First-principles data

Formula; Symmetry; Functional; Bulk modulus [GPa]
M'-YTaO₄; -; r²SCAN; 156
Hf3V8W; P3m1; r²SCAN; 174
intermetallic CaYRhPd; F4̄3m, No. 216; r²SCAN; 88
strontium rhodium germanide (Sr₂Rh₁₂Ge₇); P6̄, No. 174; r²SCAN; 168
MnP-type MoAs; -; r²SCAN; 179
strontium manganese oxide (Sr₇Mn₄O₁₅); P2₁/c, No. 14; r2SCAN+U; 117
SrLa2YSe4; P2/m; r2SCAN+rVV10; 70
VWRh2; P4/mmm; r²SCAN; 286
Ca3Ge2P4; P21/c; r²SCAN; 58
calcium lanthanum cobalt oxide (CaLaCoO₄); I4mm, No. 107; r2SCAN+U; 171
C₁₃H₁₂N₄O; P2₁, No. 4; r2SCAN+rVV10; 12
vanadium manganese nickel phosphide (VMn₂NiP₂); Pmc2₁, No. 26; r²SCAN; 118